Calculated properties

LAK run on F_i in the W(110)/a-SiO2/W(110) stack with 1.8 excess O per nm², 1.6 Å from the outermost atomic plane of the electrode at interface 1, 8.8×10¹³ cm⁻² (remark: one site in one model; only its sign was checked against measurements) finished: change in n-type Schottky barrier height, ΔSBH_n (positive with rising EWF) = 0.07 eV
r2SCAN-D4//ωB97X-D3(BJ) run on Zn(SiH3)⁺ formation from gas-phase ZnH(SiH3) (e⁻ + ZnH(SiH3) → Zn(SiH3)⁺ + H + 2e⁻) (remark: not checked against measurements) finished: thermochemical threshold at 0 K = 10.20 eV
rev-vdW-DF2 run on OH-terminated α-quartz SiO2(0001) with 9.7 geminal OH groups per nm², ordered monolayer of the aminosilane C12H29NSi (O-H* + R-SiMe2(NMe2) → O-SiMe2R* + HNMe2, R = octyl), 1.95 molecules/nm², 2 per cell (remark: this kind of calculation missed its lab check) finished: film thickness from the topmost atom of the uncoated substrate to the topmost atom of the monolayer, ignoring hydrogen = 6.5 Å
RPBE on r2SCAN geometries run on added V atom in a-Ti42C17N41, geometry-optimized from the largest cavities, site average (remark: the same calculation in r2SCAN missed its lab check; a learned potential made the glass; single hops understate the barrier to diffusion) finished: lowest barrier for a single hop = 1.06 eV, solution energy at the saddle point of the lowest-barrier hop, relative to bulk V = 0.67 eV
r2SCAN molecular dynamics run on pristine MgO(100), recoil ejection of O from the surface, outermost surface O, 5-fold coordinated to Mg, one run after a 11.16 eV kick straight out along the normal, lateral cell area 1.41 nm², 0 K finished: elevation of O relative to its starting height at an elapsed time of 4.7 fs = 0.54 Å, elevation of O relative to its starting height at an elapsed time of 9.7 fs = 1.07 Å, elevation of O relative to its starting height at an elapsed time of 14.36 fs = 1.52 Å, elevation of O relative to its starting height at an elapsed time of 20.94 fs = 2.05 Å, elevation of O relative to its starting height at an elapsed time of 29.06 fs = 2.58 Å, elevation of O relative to its starting height at an elapsed time of 37.31 fs = 3.02 Å
optB88-vdW//r2SCAN+rVV10 run on Cu2O(100) with 5.6 bridging OH per nm² (a model of copper's native oxide), reaction O-H* + Mo(NtBu)2(NMe2)2 → O-Mo(NtBu)(NHtBu)(NMe2)2* (Mo(NtBu)2(NMe2)2 = bis(tert-butylimido)bis(dimethylamido)molybdenum), 1.43 nm² cell (remark: not checked against measurements) finished: reaction energy from the separated reactants to the adsorbed products = -1.62 eV
HSE06 on r2SCAN geometries run on amorphous In-Ga-Zn oxide (In:Ga:Zn = 2:1:2), In atom (neighbours O at 2.04, 2.07, 2.09, 2.13 and 2.39 Å; nearest metal Zn at 3.04 Å; 4.72 Å from the defect) at an O vacancy (charge +1; the missing O was bonded to 1 In and 2 Ga; nearest metals Ga at 1.6 Å, Ga at 2.0 Å, In at 2.5 Å, Zn at 3.4 Å and Zn at 3.5 Å) (remark: not checked against measurements; a learned potential made the glass; the structure isn't a minimum in HSE06; it may ionize in a larger cell; this method's Ga and In couplings were 30 to 70% too small in two measured radicals; the isotropic part lacks core polarization; this form is never the stable one in HSE06) finished: ¹¹⁵In hyperfine tensor average (Axx + Ayy + Azz)/3 = 36.5 MHz, smallest-magnitude eigenvalue of the In-115 hyperfine matrix = 35.5 MHz, ¹¹⁵In hyperfine coupling tensor principal component (intermediate in magnitude) = 35.8 MHz, ¹¹⁵In A-tensor principal value (largest by absolute value) = 38.2 MHz
r²SCAN run on Pca2₁ ZrO2 with Y on 12.5% and Mo on 6.25% of the cation sites, zero external stress, single Zr26Y4Mo2O64 SQS cell, concerted ferroelectric switching via tetragonal geometry (remark: not checked against measurements; probably an upper bound) finished: energy barrier for polarization reversal = 12.3 meV per formula unit
HSE06 on r2SCAN geometries run on amorphous In-Ga mixed oxide with a molar In-to-Ga ratio of 3:1, In atom (bonded to 5 O; to 7 O without the defect; 3.91 Å from the defect) at an O vacancy holding two H (charge +2; as one H on metal and a hydroxyl; the missing O was bonded to 1 In and 2 Ga; nearest metals In at 1.8 Å, Ga at 1.8 Å, Ga at 2.7 Å, Ga at 2.9 Å and Ga at 3.5 Å) (remark: such values missed their lab check, which had only other elements; a learned potential made the glass) finished: quadrupole coupling constant C_Q of ¹¹⁵In = -234 MHz
r²SCAN run on rutile SnO2 (P42/mnm), Ga on Sn's site next to Sb on Sn's site, charge 0, atom: Ga with 6 O at 1.99 to 2.08 Å, part of the defect finished: ground-state Bader charge of Ga = 2.02 e
LC-ωPBE-D3(BJ)/SMD//B3LYP-D4 with no outer waters run on conversion of [Co(H2O)6]²⁺ to the neutral complex [Co(S2O3)(H2O)5] in aqueous solution by uptake of S2O3²⁻ and loss of H2O, ligand, in any protonation state: thiosulfate (remark: the same calculation in ωB97M-V/SMD missed its lab check; the method's mean absolute error on like measurements is 8.8 log units) finished: decadic logarithm of the complexation constant at 25 °C = 12.4
r²SCAN run on monoclinic HfO2 (P21/c), K migration by the interstitial mechanism, path: the lowest for long-range travel along one line, charge +1 (remark: a rival form or path lies close; not checked against measurements) finished: lowest eigenvalue of the saddle-point elastic dipole tensor relative to the orientation-averaged ground state (positive for lattice expansion) = -1.3 eV, intermediate principal value of the saddle-point elastic dipole tensor relative to the orientation-averaged ground state (positive = expansive) = 15.2 eV, largest principal value of the saddle-point elastic dipole tensor relative to the orientationally averaged ground-state dipole tensor (positive for lattice expansion) = 17.7 eV
HSE06 on r2SCAN geometries run on InGaZnO4 (amorphous, quench rate = 270 K/ps), O atom (bonded to 2 Ga and 1 Zn; 3.63 Å from the defect) at an O vacancy holding two H (charge +2; as one H on metal and a hydroxyl; the missing O was bonded to 2 In and 2 Zn; nearest metals Zn at 1.7 Å, Zn at 1.9 Å, In at 2.9 Å, In at 3.4 Å and Ga at 3.5 Å) (remark: such values missed their lab check; a learned potential made the glass; includes a lasting rearrangement of the glass) finished: oxygen-17 quadrupolar coupling C_Q = 5.91 MHz
harmonic transition-state theory on rev-vdW-DF2 run on *BH2F → *BHF + *H over Mo(111) (remark: this method missed its lab check on barriers) finished: log10 kf(200 °C) in s⁻¹ = 11.5, log10 kf(300 °C) in s⁻¹ = 11.8, log10 kf(400 °C) in s⁻¹ = 12.1, log₁₀(k_−1/s⁻¹), reverse step, per site with θ = 1 for each reacting adsorbate, T = 300 °C = 9.3, log10 γ at 300 °C, γ = reaction probability per gas-surface collision = 0.0
CCSD(T)//PBE0-D3(BJ) run on the gas-phase reaction Rh(thd)(CO)2 → Rh(thd)(CO) + CO, thd: 2,2,6,6-tetramethyl-3,5-heptanedionato (remark: not checked against measurements) finished: BDE at 298 K = 218.7 kJ/mol
PBE0-D3(BJ) run on the gas-phase reaction Ir(iPr-amd)(C2H4)2 → Ir(iPr-amd)(C2H4) + C2H4, iPr-amd: N,N'-diisopropylacetamidinato (remark: not checked against measurements) finished: BDE at 298 K = 204.8 kJ/mol, ΔS of reaction at T = 298 K and p = 1 bar = 198 J/(mol K)